DFT results

[r²SCAN+rVV10] Ru(0001) (clean surface), inhibitor layer of pivalic acid (bound by tBuCOOH → C5H9O2* + ½ H2), 1.57 nm² slab cell, inhibitor loading 0.6 molecules/nm²: mean length of the O-Ru bonds to the surface = 2.08 Å, mean Bader charge of a molecule's largest adsorbed fragment = -0.58 e, change in the cell's dipole moment from the uninhibited surface (positive if its positive end points outward) = 0.39 e Å